DFT results

[rev-vdW-DF2] AlH3(N(CH3)3) adsorbed on Rh(111) precovered with 6.0 Cl per nm², 1.01 nm² cell (remark: an adsorbed state may be short-lived; it may split as it lands): net Bader charge of the adsorbate = 1.25 e, Δφ on adsorption = -1.45 eV, largest harmonic frequency of the adsorbed species = 3037 cm^-1
[r2SCAN+rVV10//rev-vdW-DF2] Al(N(CH₃)₂) on the Al/Co-terminated CoAl(110) surface (remark: the same calculation in rev-vdW-DF2 missed its lab check; the slab's lower magnetic state isn't used): formation energy relative to Al(s), CH₄(g), NH₃(g) and H₂(g) = 0.11 eV
[detailed balance with unit sticking on rev-vdW-DF2] Al(CH₂CHCH₂)(C₂H₅)₂ on the mixed aluminum/nickel-terminated NiAl (110) surface (remark: this method missed its lab check on binding energies): lg(k_des/s⁻¹) at T = 200 °C = 3.1, lg(k_des/s⁻¹) at T = 300 °C = 5.7, lg(k_des/s⁻¹) at T = 400 °C = 7.6
[ωB97M-V/SMD//B3LYP-D4] intermediate IM2 in the Ge-O bond-breaking reaction of OH⁻(aq) with the GeO₂ model cluster GeCl(OH)₂-OGeH₃, 3 further explicit waters, etchant at 1 mol/L, associative path; at this point: adduct: Ge–O(leaving group) Wiberg bond index = 0.38, IAO net charge q(Ge) of the central atom = 1.57 e, net atomic charge of the leaving O from IAO population analysis = -0.79 e
[HSE06 hybrid DFT] hafnon (HfSiO₄), Cᵢ defect, lowest-energy structure on the migration pathway (remark: a rival form or path lies close; not checked against measurements): lowest principal value of the elastic dipole tensor for q = -2, EF = E_VBM (positive = expansive) = 11.0 eV, intermediate principal value of the elastic dipole tensor (positive = expansive) for charge state -2, Fermi level at the VBM = 15.2 eV, largest eigenvalue of the defect force-dipole tensor at charge -2, with the Fermi level at the valence band edge (positive when the defect expands the lattice) = 23.1 eV
[r2SCAN on r2SCAN+rVV10 geometries] free-standing ZrO₂ slab (parent phase: tetragonal P42/nmc, orientation: (101), cation layers: 5), 5 adsorbed H₂O per face per 45 Å² surface unit cell, indices based on a 3.6 × 3.6 × 5.2 Å unit cell (remark: not checked against measurements): energy with respect to the bulk monoclinic (P21/c) phase and isolated H₂O at 0 K = -76.8 meV per cation, ΔE_bulk of the parent phase relative to the m-phase (P21/c) = 79.8 meV per cation
[ωB97M-V//r2SCAN+rVV10] hydroxylated monoclinic HfO2(-111), with 2.3 terminal OH and 2.3 bridging OH per nm², reaction O-H* + MoOCl4 → O-MoOCl3* + HCl (first ligand exchange), 1.31 nm² cell (remark: not checked against measurements): reaction energy after desorption of the gaseous product, relative to the separated reactants = -1.92 eV, ΔE_rxn from the separated reactants to the separated products, at the most favourable site found = -2.09 eV, energy of the adsorbed products relative to the separated reactants, before desorption = -2.34 eV, desorption energy of the gas-phase product = 0.43 eV
[LDA + Kubo-Greenwood on PBEsol geometries] Al₅W [P6₃22], antisite mixing between the sublattices, long-range order parameter S = 0.74, with 1 fully ordered and 0 fully disordered, static lattice, directionally averaged (remark: not checked against measurements): ρ0 = 175 μΩ cm
[HSE06 on r2SCAN geometries] a-InGaZnO₄ (cooling rate 3 K/ps), O atom (bonded to 3 In and 1 Ga; to 2 In and 1 Ga without the defect; 2.59 Å from the defect) at interstitial H (charge -1; as H on metal; nearest metals Zn at 1.8 Å, In at 2.0 Å, Zn at 2.1 Å, Ga at 3.1 Å and Ga at 3.4 Å) (remark: such values missed their lab check; a learned potential made the glass; usually not the lowest form at this charge; includes a lasting rearrangement of the glass): C_Q(¹⁷O) = 3.98 MHz
[r2SCAN+rVV10] SiH₂ adsorbed on Ru(0001) precovered with 1 ML H in fcc hollows, intact molecule, surface coverage 0.99 nm^-2 (remark: a bond of the surface opens): net Bader charge of the adsorbate = 0.75 e, ΔΦ = -0.20 eV
[transition-state theory on r2SCAN-D4//PBE0-D3(BJ)] the gas-phase reaction MoEt6 + NH3 → MoEt5(NH2) + C2H6 (remark: not checked against measurements; the barrier from the reactants' complex may be much higher): log10 of the pseudo-first-order rate constant in s⁻¹ at 100 Pa of co-reactant and 200 °C = -7.7, log10 of the pseudo-first-order rate constant in s⁻¹ at 100 Pa of co-reactant and 300 °C = -5.9, log10 of the pseudo-first-order rate constant in s⁻¹ at 100 Pa of co-reactant and 400 °C = -4.6
[r2SCAN on r2SCAN+rVV10 geometries] bare NiSi(010), in the setting Pnma, whose b is the shortest axis, surface Si atom (bonded to 4 Ni and Si, and to N of the adsorbate; level with the adsorbate-free surface's top heavy atom) beside intact adsorbed N2H4, coverage 0.89 per nm² (remark: the thin slab distorts; the surface is metastable, as it has a lower form; at best metastable, as a reacted form is lower): Bader charge on Si in the ground state = 0.73 e, atoms-in-molecules (AIM) charge on Si with the core vacancy present and its charge counted = -0.02 e